Computed values

Within PBE0-D3(BJ)/SMD//B3LYP-D4, the aqueous cleavage of the Sn-O bond of Sn(OH)3-OZn(OH)(H2O)2 (a cluster model of an oxide of In, Ga, Zn or Sn, such as IGZO or ITO) by oxalic acid (3 further explicit waters, etchant at 1 mol/L, a path on which the metal first binds the new group) (remark: this method missed its lab check; the change with temperature is unreliable; the metal has fewer neighbors than in many solids, so may react far more easily than its film; the metal may hold too few waters; ωB97M-V's barriers on metals are below measured ones; forms with a further bridge, which can be much lower, were left out) is found to have a log10 of the per-bond transition state theory rate in s⁻¹ at 80 °C in 1 M etchant of 0.3.
Within r²SCAN-D4//ωB97X-D3(BJ), the gas-phase protolysis SiH2ClNH2 + NH3 → SiH2(NH2)2 + HCl is found to have an enthalpy change of the reaction at 298 K of 45.9 kJ/mol.
HCHO* → HCO* + H* on EtCp-precovered Ru(0001) (1.9 EtCp/nm²) (1.59 nm² cell) was studied in harmonic transition-state theory on r²SCAN+rVV10//rev-vdW-DF2 (remark: the same calculation in rev-vdW-DF2 missed its lab check on clean surfaces' barriers; an adsorbed state may be short-lived), where its log10(k$_{rev}$/s⁻¹) at 300 °C, per site at unit coverages equals 8.8.
The etch step CH3Cl(g) → CH3 (on 1 O) + Cl (on 1 Al), with the surface's O-Al and O-Al formed, and O-Al parted (CH3Cl breaking its C-Cl bond) on bare amorphous Al2O3 (1.11 nm² cell) was studied in r²SCAN+rVV10 (remark: one patch of a glass that a learned potential made), where its calculated band gap of the thin slab before the reaction step, including surface states equals 4.30 eV, its calculated thin-slab band gap including surface states at the transition state equals 3.16 eV and its calculated thin-slab band gap including surface states with the products adsorbed equals 3.67 eV.
Within transition-state theory with Eckart tunneling on ωB97M-V//ωB97X-D3(BJ), the reaction of AlH$_{2}$(CH$_{3}$) with H$_{2}$ to form AlH$_{3}$ and CH$_{4}$ in the gas phase (remark: this method missed its lab check on rates) is found to have a base-10 logarithm of the high-pressure-limit probability of reaction per collision at 100 °C of -18.8, a base-10 logarithm of the high-pressure-limit probability of reaction per collision at 200 °C of -15.7, a base-10 logarithm of the high-pressure-limit probability of reaction per collision at 300 °C of -13.7 and a base-10 logarithm of the high-pressure-limit probability of reaction per collision at 400 °C of -12.2.
Within rev-vdW-DF2, the band of the Si-O stretch of O bonded to Hf and Si (mixed with the Si-O stretch of OH bonded to Si; the higher in wavenumber of 2 such; one mode per cell) at the reacting site after the step O-H* + (O)2Hf(C5H5)(NMe2)* → (O)3Hf(C5H5)* + HNMe2 (earlier: HfCp(NMe2)3 binds at O-H and loses NMe2 as HNMe2, then the grafted group loses NMe2 as HNMe2 to another O-H) on amorphous SiO$_{2}$ with a surface OH density of 4.1 nm⁻² (1.5 nm² cell) (remark: such values missed their lab check in r2SCAN+rVV10; one small patch, and a learned potential made the glass; the product may have lower forms) is found to have an ω$_{harm}$ of 998 1/cm.
Within HSE06-D3//r²SCAN+rVV10, EtSH adsorbed on bare amorphous HfO2 (coverage 0.84 per nm², reacted: split into C2H5S (on Hf) and H (on O), 1 S-H bond opened) (remark: not checked against measurements; one small patch, and a learned potential made the glass; other products may be lower) is found to have a reactive adsorption energy from the gas (negative if exothermic) of -2.29 eV.
An O atom (bonded to 2 Ga and 2 Zn; 2.82 Å from the defect) at an O vacancy (charge +2; the missing O was bonded to 2 Ga and 1 Zn; nearest metals Zn at 2.4 Å, Ga at 2.5 Å, Ga at 2.8 Å, Ga at 2.9 Å and Zn at 3.3 Å) in gallium zinc oxide (amorphous, 2 Ga per 1 Zn) was studied in LAK on r²SCAN geometries (remark: such values missed their lab check; a learned potential made the glass), where its ¹⁷O quadrupolar coupling constant C_Q equals -2.24 MHz.
Within RPBE + defect scattering theory, the complex formed by oxygen in an interstitial position and the aluminum vacancy in trigonal Al$_{3}$Pd$_{2}$ in P$\bar{3}$m1 (vacancy on the 1a Al site) (remark: not checked against measurements; only metastable, as the same atoms are lower as a pair) is found to have a direction-averaged residual resistivity per atomic percent in the dilute limit of 31.8 μΩ cm per at.%.
Within B3LYP-D4/C-PCM, the first transition state in the aqueous cleavage of the Si-H bond of SiH(GeH3)2-H (a cluster model of SiGe) by OH⁻ with N(CH3)4⁺ (3 further explicit waters, etchant at 1 mol/L, its parts already together, associative path; at this point: Si-O forms) is found to have a length of the Si–H bond to the leaving group of 1.482 Å, an imag. freq. (abs. value) of 117 1/cm, a Si···O distance for the bond being formed of 2.350 Å and an angle between the forming bond and the leaving-group bond of 77 °.
Substitutional sulfur in Si (silicon) (charge +1, spin 1/2, about Td symmetry, nucleus: Si with 4 Si at 2.35 to 2.37 Å, 3.77 Å from the atom with the most spin, mean of 12 alike) was studied in DD-PBE0 on HSE06 geometries (remark: the isotropic part lacks core polarization), where its ²⁹Si isotropic hyperfine coupling constant equals -10.0 MHz and its b(²⁹Si) (A∥ = a + 2b) equals -0.62 MHz.
Within a mean-field microkinetic model on r²SCAN+rVV10//rev-vdW-DF2 (worse than guessing on published processes), thermal ALD of ZrSi2 on Si-terminated ZrSi2(021) (axes c < a < b) from ZrF4, then SiH4 (doses: 10 Pa for 2 s then 100 Pa for 10 s, with 5 s purges) (remark: this model missed its lab check; some by-products' volatility is assumed; no growth of ZrSi2; that may be false, as this functional puts deposition too far uphill) is found to have a net number of Si atoms deposited per unit area per cycle at 200 °C of 0.00 atoms/nm², a net number of Zr atoms deposited per unit area per cycle at 200 °C of 0.00 atoms/nm², a net number of Si atoms deposited per unit area per cycle at 300 °C of 0.045 atoms/nm² and a net number of Zr atoms deposited per unit area per cycle at 300 °C of 0.022 atoms/nm².
An O atom (bonded to 2 In and 1 Ga; 2.75 Å from the defect) at interstitial H (charge -1; as H on metal; nearest metals In at 1.8 Å, Zn at 1.9 Å, Ga at 2.3 Å, In at 2.6 Å and In at 3.5 Å) in amorphous In-Ga-Zn oxide (In:Ga:Zn = 2:3:1) was studied in DFT (r2SCAN) (remark: not checked against measurements; a learned potential made the glass; usually not the lowest form at this charge; includes a lasting rearrangement of the glass; without the cell's charged background, about 0.2 eV higher per unit of positive charge; with the core hole its sign may differ), where its ΔE$_{B}$(O 1s, initial state) with respect to the pristine-film O average equals -0.08 eV and its initial-state oxygen 1s core-electron binding energy minus that of the same atom without the defect equals 0.35 eV.
Within DD-PBE0 on HSE06 geometries, a titanium dopant on a magnesium site in MgO (magnesia) (charge +1, spin 1/2, about D4h symmetry, nucleus: Ti with 6 O at 2.01 to 2.09 Å, part of the defect and with the most spin) (remark: transition-metal guests' couplings missed their lab check; the orbital term is left out, and may be large) is found to have a dipolar hyperfine constant T for ⁴⁷Ti (A∥ = a$_{iso}$ + 2T) of 18.0 MHz.
A Ga atom (bonded to 5 O; 3.27 Å from the defect) at interstitial H (charge -1; as H on metal; nearest metals Ga at 1.6 Å, In at 2.3 Å, Ga at 3.0 Å, In at 3.1 Å and Ga at 3.2 Å) in amorphous In-Ga oxide (In:Ga = 1:5) was studied in HSE06 on r²SCAN geometries (remark: such values missed their lab check; a learned potential made the glass; usually not the lowest form at this charge; the sign means little, as η is near 1), where its C_Q(⁷¹Ga) equals 10.7 MHz.
Within LAK ΔSCF on r²SCAN geometries, a Ga atom (neighbours O at 1.86, 1.87, 1.95 and 2.17 Å; H at 1.75 Å; nearest metal Ga at 2.93 Å; 1.75 Å from the defect) at an O vacancy holding one H (charge +1; as H on metal; the missing O was bonded to 1 In, 1 Ga and 1 Zn; nearest metals Ga at 1.9 Å, In at 2.2 Å, Zn at 2.2 Å, Ga at 3.4 Å and Ga at 3.6 Å) in amorphous In-Ga-Zn-O (In:Ga:Zn = 1:4:1) (remark: not checked against measurements; a learned potential made the glass; without the cell's charged background, about 0.2 eV higher per unit of positive charge) is found to have a Ga 2p core-level binding energy shift relative to the Ga average in the defect-free film of 0.46 eV.
the gas-phase dissociative ionization e⁻ + Hf(NH2)(NMe2)3 → Hf(NH2)(NMe2)2 + NMe2⁺ (rearranged) + 2 e⁻ was studied in PBE0-D3(BJ)//ωB97X-D3(BJ) (remark: not checked against measurements), where its minimum energy thermochemically required for the reaction at 0 K equals 9.78 eV.
SiH$_{2}$I$_{2}$(ads) → SiH$_{2}$I(ads) + I(ads) on TaSi$_{2}$(10$\bar{1}$2) (Si termination, Cl precoverage 9.2 nm⁻²) (1.53 nm² cell) was studied in RPBE//rev-vdW-DF2 (remark: the layer has a lower arrangement that the search missed; the barrier may be too high, as the path starts above the reactants' lowest state; the surface itself rearranges; counts from the reactant's rearranged layer; the top may be too high, as its layer is in a higher form than the reactant's; may include a further rebuilding of the surface; the layer is metastable; DFT didn't follow the whole path; it binds differently on the clean surface), where its E$_{TS}$(covered) − E$_{TS}$(clean), both relative to the gas phase equals 3.99 eV.
the gas-phase dissociative ionization e⁻ + S(NHMe)(NEtMe) → S(NEtMe) + NHMe⁺ (rearranged) + 2 e⁻ was studied in r²SCAN-D4//ωB97X-D3(BJ) (remark: not checked against measurements), where its minimum energy thermochemically required for the reaction at 0 K equals 8.18 eV.
Within HISS, nitrogen substituting for oxygen together with added hydrogen near the amorphous HfO$_{2}$/amorphous In$_{3}$GaZn$_{2}$O$_{8}$ interface (0.5 Å into the amorphous In3GaZn2O8 from interface 1) (remark: one site in one model; a metastable level in HSE06; the glass itself may hold the carrier; the passivant doesn't stay bonded at the defect; the same calculation in HSE06 missed its lab check) is found to have a +1/0 trap level above the valence band edge of amorphous In$_{3}$GaZn$_{2}$O$_{8}$ of 0.94 eV.
Within binary-encounter-Bethe (BEB) theory on G0W0 levels//ωB97X-D3(BJ), gaseous CHF2Br (name: bromodifluoromethane) (remark: not checked against measurements) is found to have a peak position of the electron-impact ionization cross section of 86 eV.
Within transition-state theory on rev-vdW-DF2 with r²SCAN+rVV10's prefactor, a single Y adatom on bare GaN(10-10) (remark: the same calculation in r2SCAN+rVV10 missed its lab check on barriers; the adatom is metastable, as it's lower once it enters or rearranges the surface) is found to have a hop frequency per pathway in the easiest direction at 25 °C of 0.0037 s⁻¹, a hop frequency per pathway in the easiest direction at 100 °C of 4.1 s⁻¹, a hop frequency per pathway in the easiest direction at 250 °C of 12000 s⁻¹ and a hop frequency per pathway in the easiest direction at 400 °C of 1e+06 s⁻¹.
Within HISS, a complex of one oxygen vacancy and 2 hydrogen atoms near the interface of HfO$_{2}$ on Si(001) (1.1 Å into the amorphous HfO2 from interface 1, the upper (001) face of Si against HfO2) (remark: one site in one model; not checked against measurements) is found to have a −ΔE for the capture of 2 free H atoms, with q = 0 before and after capture of 4.73 eV, a binding energy of 2 H atoms with respect to free atoms, positive for bound, Fermi level at the Si valence-band edge of 7.11 eV, an E$_{b}$ relative to 2 isolated H atoms (E$_{b}$ > 0 if bound), E$_{F}$ at midgap of Si of 5.71 eV and a dissociation energy into 2 free H atoms, Fermi level at the CBM of Si of 4.73 eV.
The complex formed by an indium dopant on a tin site and an indium dopant on a tin site in α-stannous oxide in P4/nmm (charge 0) was studied in DFT (r2SCAN) (remark: such values missed their lab check, which had only other elements), where its Sn 3d core-electron binding energy shift ΔCEBE referenced to defect-free bulk (initial-state model, mean of 2 atoms at a distance of 3.9 Å from the defect centre) equals -0.03 eV, its initial-state Sn 3d BE shift vs. pristine bulk (one atom, 4.6 Å from defect center) equals -0.06 eV and its Sn 3d core-electron binding energy shift ΔCEBE referenced to defect-free bulk (initial-state model, mean of 3 atoms at a distance of 4.7 Å from the defect centre) equals -0.06 eV.